DFT results

compound	space group	theory	result
monoclinic Y2Cu3Zn2	C2/m	r²SCAN	Y 4d projected DOS at the Fermi level (states/eV per Y atom) 1.45; Cu 3d projected DOS at the Fermi level (states/eV per Cu atom) 0.12; Zn 3d projected DOS at the Fermi level (states/eV per Zn atom) 0.011
monoclinic La2Co2Sn2C	C2/m	r²SCAN	La 5d projected DOS at the Fermi level (states/eV per La atom) 0.53; La 4f projected DOS at the Fermi level (states/eV per La atom) 0.074; Co 3d projected DOS at the Fermi level (states/eV per Co atom) 0.82; Sn 5s projected DOS at the Fermi level (states/eV per Sn atom) 0.019; Sn 5p projected DOS at the Fermi level (states/eV per Sn atom) 0.34; C 2p projected DOS at the Fermi level (states/eV per C atom) 0.21
hexagonal Nb2BAs	P6_3/mmc	r²SCAN	Nb 4d projected DOS at the Fermi level (states/eV per Nb atom) 0.42; B 2p projected DOS at the Fermi level (states/eV per B atom) 0.12; As 4s projected DOS at the Fermi level (states/eV per As atom) 0.019; As 4p projected DOS at the Fermi level (states/eV per As atom) 0.17
monoclinic Li4FeO(PO4)2	C2/m	r2SCAN+U	Fe 3d projected DOS at the Fermi level (states/eV per Fe atom) 0.29; P 3p projected DOS at the Fermi level (states/eV per P atom) 0.001; O 2p projected DOS at the Fermi level (states/eV per O atom) 0.16
tetragonal Ba2RhN	P4/mmm	r2SCAN+rVV10	Ba 5d projected DOS at the Fermi level (states/eV per Ba atom) 0.66; Rh 4d projected DOS at the Fermi level (states/eV per Rh atom) 0.42; N 2p projected DOS at the Fermi level (states/eV per N atom) 0.24
ZrTaGe2Sb2	P4mm	r²SCAN	Zr 4d projected DOS at the Fermi level (states/eV per Zr atom) 0.52; Ta 5d projected DOS at the Fermi level (states/eV per Ta atom) 0.47; Ge 4s projected DOS at the Fermi level (states/eV per Ge atom) 0.013; Ge 4p projected DOS at the Fermi level (states/eV per Ge atom) 0.10; Sb 5s projected DOS at the Fermi level (states/eV per Sb atom) 0.012; Sb 5p projected DOS at the Fermi level (states/eV per Sb atom) 0.15
monoclinic K2LiCu2Cl6	C2/m	r2SCAN+U+rVV10	Cu 3d projected DOS at the Fermi level (states/eV per Cu atom) 1.14; Cl 3p projected DOS at the Fermi level (states/eV per Cl atom) 0.28
orthorhombic Ca3Pd3Tl2Pb	Amm2	r²SCAN	Ca 3d projected DOS at the Fermi level (states/eV per Ca atom) 0.25; Pd 4d projected DOS at the Fermi level (states/eV per Pd atom) 0.16; Tl 6s projected DOS at the Fermi level (states/eV per Tl atom) 0.038; Tl 6p projected DOS at the Fermi level (states/eV per Tl atom) 0.70; Pb 6s projected DOS at the Fermi level (states/eV per Pb atom) 0.042; Pb 6p projected DOS at the Fermi level (states/eV per Pb atom) 0.57
orthorhombic Ti12Sn3Sb	Pmmm	r²SCAN	Ti 3d projected DOS at the Fermi level (states/eV per Ti atom) 0.92; Sn 5s projected DOS at the Fermi level (states/eV per Sn atom) 0.015; Sn 5p projected DOS at the Fermi level (states/eV per Sn atom) 0.13; Sb 5s projected DOS at the Fermi level (states/eV per Sb atom) 0.015; Sb 5p projected DOS at the Fermi level (states/eV per Sb atom) 0.10
tetragonal BaRhSn2Ge	I4mm	r²SCAN	Ba 5d projected DOS at the Fermi level (states/eV per Ba atom) 0.32; Rh 4d projected DOS at the Fermi level (states/eV per Rh atom) 0.43; Sn 5s projected DOS at the Fermi level (states/eV per Sn atom) 0.086; Sn 5p projected DOS at the Fermi level (states/eV per Sn atom) 0.38; Ge 4s projected DOS at the Fermi level (states/eV per Ge atom) 0.031; Ge 4p projected DOS at the Fermi level (states/eV per Ge atom) 0.38
rhombohedral InTiTe2	R3m	r2SCAN+rVV10	In 5s projected DOS at the Fermi level (states/eV per In atom) 0.022; In 5p projected DOS at the Fermi level (states/eV per In atom) 0.086; Ti 3d projected DOS at the Fermi level (states/eV per Ti atom) 0.36; Te 5s projected DOS at the Fermi level (states/eV per Te atom) 0.003; Te 5p projected DOS at the Fermi level (states/eV per Te atom) 0.075
RbKAu2Te2	P-3m1	r2SCAN+rVV10	Au 5d projected DOS at the Fermi level (states/eV per Au atom) 0.016; Te 5s projected DOS at the Fermi level (states/eV per Te atom) 0.00; Te 5p projected DOS at the Fermi level (states/eV per Te atom) 0.039
monoclinic SrAt3	P2_1/m	r2SCAN+rVV10	Sr 4d projected DOS at the Fermi level (states/eV per Sr atom) 0.008; At 6p projected DOS at the Fermi level (states/eV per At atom) 0.14
PdPt2Zn8	Immm	r²SCAN	Pd 4d projected DOS at the Fermi level (states/eV per Pd atom) 0.16; Pt 5d projected DOS at the Fermi level (states/eV per Pt atom) 0.16; Zn 3d projected DOS at the Fermi level (states/eV per Zn atom) 0.006
rhombohedral Y8SiBi3Te4	R-3m	r2SCAN+rVV10	Y 4d projected DOS at the Fermi level (states/eV per Y atom) 0.64; Si 3p projected DOS at the Fermi level (states/eV per Si atom) 0.084; Bi 6s projected DOS at the Fermi level (states/eV per Bi atom) 0.004; Bi 6p projected DOS at the Fermi level (states/eV per Bi atom) 0.097; Te 5s projected DOS at the Fermi level (states/eV per Te atom) 0.005; Te 5p projected DOS at the Fermi level (states/eV per Te atom) 0.076
tetragonal Y3Ru2Ir	P4/mmm	r²SCAN	Y 4d projected DOS at the Fermi level (states/eV per Y atom) 0.30; Ru 4d projected DOS at the Fermi level (states/eV per Ru atom) 0.51; Ir 5d projected DOS at the Fermi level (states/eV per Ir atom) 0.40
tetragonal Zr3Pt12Al	P4/mmm	r²SCAN	Zr 4d projected DOS at the Fermi level (states/eV per Zr atom) 0.062; Pt 5d projected DOS at the Fermi level (states/eV per Pt atom) 0.32; Al 3p projected DOS at the Fermi level (states/eV per Al atom) 0.055
tetragonal Mg2PdIn8	P4/mmm	r²SCAN	Pd 4d projected DOS at the Fermi level (states/eV per Pd atom) 0.18; In 5s projected DOS at the Fermi level (states/eV per In atom) 0.12; In 5p projected DOS at the Fermi level (states/eV per In atom) 0.31
orthorhombic Y2GaSe	Cmcm	r²SCAN	Y 4d projected DOS at the Fermi level (states/eV per Y atom) 0.58; Ga 4s projected DOS at the Fermi level (states/eV per Ga atom) 0.012; Ga 4p projected DOS at the Fermi level (states/eV per Ga atom) 0.25; Se 4p projected DOS at the Fermi level (states/eV per Se atom) 0.049
tetragonal Cr2AlB2	P4/mbm	r²SCAN	Cr 3d projected DOS at the Fermi level (states/eV per Cr atom) 0.95; Al 3p projected DOS at the Fermi level (states/eV per Al atom) 0.066; B 2p projected DOS at the Fermi level (states/eV per B atom) 0.046
orthorhombic Mn3B4	Immm	r²SCAN	Mn 3d projected DOS at the Fermi level (states/eV per Mn atom) 0.46; B 2p projected DOS at the Fermi level (states/eV per B atom) 0.093
monoclinic HfAg5	C2/m	r²SCAN	Hf 5d projected DOS at the Fermi level (states/eV per Hf atom) 1.43; Ag 4d projected DOS at the Fermi level (states/eV per Ag atom) 0.060
tetragonal SrPdCuSbAs	P4/nmm	r²SCAN	As 4p projected DOS at the Fermi level (states/eV per As atom) 0.35
tetragonal MgAg6Zn	P4/mmm	r²SCAN	Ag 4d projected DOS at the Fermi level (states/eV per Ag atom) 0.040; Zn 3d projected DOS at the Fermi level (states/eV per Zn atom) 0.004